Computed values

Compound & Space group & System & Method & Surface formation energy [J m⁻²] \\
\hline
SrMgB$_{2}$O$_{5}$ & P2$_{1}$/c & (001)-oriented surface, O-terminated, with Sr beneath & r²SCAN & 1.03 \\
Bi$_{2}$O$_{2}$S & I4/mmm & (101)-oriented surface, Bi-terminated, with O beneath & r²SCAN & 0.43 \\
KSrPS$_{4}$ & Pnma & (010)-oriented surface, terminated by a half layer of S, with KSrPS$_{2}$ beneath & r2SCAN+rVV10 & 0.36 \\
ZnIn$_{2}$Te$_{4}$ & I$\bar{4}$ & (100)-oriented surface, Te-terminated, with Te and ZnIn$_{2}$ beneath & r2SCAN+rVV10 & 0.51 \\